First-principles data

DFT-LDA gives polar orthorhombic (Pca21) ZrO2 with Y on 6.25% of the cation sites and Ta on 6.25% of the cation sites ((001) film at -2% biaxial strain, one quasi-random Zr28Y2Ta2O64 cell, uniform polarization reversal with the polar and spacer layers swapping roles) (remark: not checked against measurements) a polarisation switching barrier of 33.1 meV per formula unit, an energy difference between the reversed and initial states at fixed dopant positions of -1.7 meV per formula unit and a half the switched polarization along c of 61.2 μC/cm2.